First-principles data

## K3Mo2O7Br [P63/mmc]
r2SCAN results
rms atomic displacement of potassium per Cartesian direction at 298 K: 0.170 Å
rms atomic displacement of molybdenum per Cartesian direction at 298 K: 0.118 Å
rms atomic displacement of oxygen per Cartesian direction at 298 K: 0.179 Å
rms atomic displacement of bromine per Cartesian direction at 298 K: 0.183 Å

## LaAgTe2 [P21/c]
r2SCAN+rVV10 results
rms atomic displacement of silver per Cartesian direction at 298 K: 0.138 Å
rms atomic displacement of lanthanum per Cartesian direction at 298 K: 0.106 Å
rms atomic displacement of tellurium per Cartesian direction at 298 K: 0.106 Å

## BaSrAg2Te2F2 [P4mm]
r2SCAN results
rms atomic displacement of silver per Cartesian direction at 298 K: 0.162 Å
rms atomic displacement of barium per Cartesian direction at 298 K: 0.105 Å
rms atomic displacement of strontium per Cartesian direction at 298 K: 0.112 Å
rms atomic displacement of tellurium per Cartesian direction at 298 K: 0.114 Å
rms atomic displacement of fluorine per Cartesian direction at 298 K: 0.118 Å

## Rb2SnSbH [P21/m]
r2SCAN+rVV10 results
rms atomic displacement of rubidium per Cartesian direction at 298 K: 0.173 Å
rms atomic displacement of tin per Cartesian direction at 298 K: 0.151 Å
rms atomic displacement of antimony per Cartesian direction at 298 K: 0.154 Å
rms atomic displacement of hydrogen per Cartesian direction at 298 K: 0.229 Å

## Zr(SO4)2 [Pnma]
r2SCAN results
rms atomic displacement of zirconium per Cartesian direction at 298 K: 0.070 Å
rms atomic displacement of sulfur per Cartesian direction at 298 K: 0.073 Å
rms atomic displacement of oxygen per Cartesian direction at 298 K: 0.115 Å

## LiLa2VO6 [P-1]
r2SCAN results
rms atomic displacement of lithium per Cartesian direction at 298 K: 0.111 Å
rms atomic displacement of lanthanum per Cartesian direction at 298 K: 0.073 Å
rms atomic displacement of vanadium per Cartesian direction at 298 K: 0.074 Å
rms atomic displacement of oxygen per Cartesian direction at 298 K: 0.093 Å

## Mg6SnO8 [Fm-3m]
r2SCAN results
rms atomic displacement of magnesium per Cartesian direction at 298 K: 0.071 Å
rms atomic displacement of tin per Cartesian direction at 298 K: 0.051 Å
rms atomic displacement of oxygen per Cartesian direction at 298 K: 0.067 Å

## columbite-type zinc metavanadate
r2SCAN results
rms atomic displacement of zinc per Cartesian direction at 298 K: 0.084 Å
rms atomic displacement of vanadium per Cartesian direction at 298 K: 0.065 Å
rms atomic displacement of oxygen per Cartesian direction at 298 K: 0.079 Å

## NdZnPO [R-3m]
r2SCAN results
rms atomic displacement of neodymium per Cartesian direction at 298 K: 0.069 Å
rms atomic displacement of zinc per Cartesian direction at 298 K: 0.093 Å
rms atomic displacement of phosphorus per Cartesian direction at 298 K: 0.077 Å
rms atomic displacement of oxygen per Cartesian direction at 298 K: 0.079 Å

## Mg2CdSeS2 [Cmc21]
r2SCAN+rVV10 results
rms atomic displacement of magnesium per Cartesian direction at 298 K: 0.120 Å
rms atomic displacement of cadmium per Cartesian direction at 298 K: 0.133 Å
rms atomic displacement of selenium per Cartesian direction at 298 K: 0.117 Å
rms atomic displacement of sulfur per Cartesian direction at 298 K: 0.113 Å

## M'-type lutetium tantalate
r2SCAN results
rms atomic displacement of lutetium per Cartesian direction at 298 K: 0.065 Å
rms atomic displacement of tantalum per Cartesian direction at 298 K: 0.057 Å
rms atomic displacement of oxygen per Cartesian direction at 298 K: 0.078 Å

## Y2GeO5 (yttrium oxyorthogermanate) [C2/c]
r2SCAN results
rms atomic displacement of yttrium per Cartesian direction at 298 K: 0.072 Å
rms atomic displacement of germanium per Cartesian direction at 298 K: 0.067 Å
rms atomic displacement of oxygen per Cartesian direction at 298 K: 0.094 Å